{"compound": "SrLa3Ru", "space_group": "Pm-3m", "method": "r²SCAN", "states at the Fermi level per eV per atom of its element (Sr 4d)": 0.48, "states at the Fermi level per eV per atom of its element (La 5d)": 0.88, "states at the Fermi level per eV per atom of its element (La 4f)": 0.076, "states at the Fermi level per eV per atom of its element (Ru 4d)": 0.14}
{"compound": "ordered Ba3BiI0.5Br1.5", "space_group": "C2/m", "method": "r2SCAN+rVV10", "states at the Fermi level per eV per atom of its element (Ba 5d)": 0.66, "states at the Fermi level per eV per atom of its element (Bi 6s)": 0.008, "states at the Fermi level per eV per atom of its element (Bi 6p)": 0.071, "states at the Fermi level per eV per atom of its element (I 5p)": 0.028, "states at the Fermi level per eV per atom of its element (Br 4p)": 0.030}
{"compound": "Cu3GeTe4", "space_group": "Pmn21", "method": "r2SCAN+rVV10", "states at the Fermi level per eV per atom of its element (Cu 3d)": 0.25, "states at the Fermi level per eV per atom of its element (Ge 4s)": 0.008, "states at the Fermi level per eV per atom of its element (Ge 4p)": 0.069, "states at the Fermi level per eV per atom of its element (Te 5s)": 0.007, "states at the Fermi level per eV per atom of its element (Te 5p)": 0.44}
{"compound": "Ni14GaSn", "space_group": "P4/mmm", "method": "r²SCAN", "states at the Fermi level per eV per atom of its element (Ni 3d)": 1.12, "states at the Fermi level per eV per atom of its element (Ga 4s)": 0.065, "states at the Fermi level per eV per atom of its element (Ga 4p)": 0.18, "states at the Fermi level per eV per atom of its element (Sn 5s)": 0.047, "states at the Fermi level per eV per atom of its element (Sn 5p)": 0.22}
{"compound": "LaScRh", "space_group": "P4/nmm", "method": "r²SCAN", "states at the Fermi level per eV per atom of its element (La 5d)": 1.52, "states at the Fermi level per eV per atom of its element (La 4f)": 0.071, "states at the Fermi level per eV per atom of its element (Sc 3d)": 0.94, "states at the Fermi level per eV per atom of its element (Rh 4d)": 0.36}
{"compound": "SrScPt2Al", "space_group": "I-4m2", "method": "r²SCAN", "states at the Fermi level per eV per atom of its element (Sr 4d)": 0.49, "states at the Fermi level per eV per atom of its element (Sc 3d)": 0.66, "states at the Fermi level per eV per atom of its element (Pt 5d)": 0.19, "states at the Fermi level per eV per atom of its element (Al 3p)": 0.70}
{"compound": "Ti3Ni2Ir2", "space_group": "C2/m", "method": "r²SCAN", "states at the Fermi level per eV per atom of its element (Ti 3d)": 0.88, "states at the Fermi level per eV per atom of its element (Ni 3d)": 0.43, "states at the Fermi level per eV per atom of its element (Ir 5d)": 0.30}
{"compound": "ScPt7Si2", "space_group": "I4/mmm", "method": "r²SCAN", "states at the Fermi level per eV per atom of its element (Sc 3d)": 0.16, "states at the Fermi level per eV per atom of its element (Pt 5d)": 0.21, "states at the Fermi level per eV per atom of its element (Si 3p)": 0.19}
{"compound": "ScNi2Zn", "space_group": "I4/mmm", "method": "r²SCAN", "states at the Fermi level per eV per atom of its element (Sc 3d)": 0.61, "states at the Fermi level per eV per atom of its element (Ni 3d)": 0.64, "states at the Fermi level per eV per atom of its element (Zn 3d)": 0.011}
{"compound": "Y2Pt9Al", "space_group": "Cmmm", "method": "r²SCAN", "states at the Fermi level per eV per atom of its element (Y 4d)": 0.32, "states at the Fermi level per eV per atom of its element (Pt 5d)": 0.44, "states at the Fermi level per eV per atom of its element (Al 3p)": 0.24}
{"compound": "Zr3Cr2Ga6", "space_group": "Pmmn", "method": "r²SCAN", "states at the Fermi level per eV per atom of its element (Zr 4d)": 0.86, "states at the Fermi level per eV per atom of its element (Cr 3d)": 0.69, "states at the Fermi level per eV per atom of its element (Ga 4s)": 0.027, "states at the Fermi level per eV per atom of its element (Ga 4p)": 0.21}
{"compound": "Mn7Sb(PO4)12", "space_group": "P1", "method": "r2SCAN+U", "states at the Fermi level per eV per atom of its element (Mn 3d)": 0.090, "states at the Fermi level per eV per atom of its element (Sb 5s)": 0.002, "states at the Fermi level per eV per atom of its element (Sb 5p)": 0.003, "states at the Fermi level per eV per atom of its element (P 3p)": 0.004, "states at the Fermi level per eV per atom of its element (O 2p)": 0.41}